Calculated properties

| formula | symmetry | functional | result |
|---|---|---|---|
| C4H5N3Se | P-1 | rVV10 | formation energy per atom 0.0 eV atom⁻¹ |
| Ca₂ZrSnO₆ | Pmm2 | evGW@r2SCAN | calculated direct band gap 5.757 eV |
| LaCdIn₂Al₄ | P4/mmm | mBEEF | volume per atom 23 Å^3/atom |
| MnNi₅P | P4/mmm | DFT (PBEsol) | N(E) within ~0.2 eV of EF 0.424 states/eV per atom; near-EF spin polarization 60.69 %; highest spin moment of any atom 3.323 μB; spin-orbit-induced magnetic anisotropy energy (positive for an easy axis) -0.008 meV/atom; magnetocrystalline anisotropy energy density (positive for an easy axis) -0.118 MJ/m³; orbital magnetic moment of the most magnetic element 0.013 μB |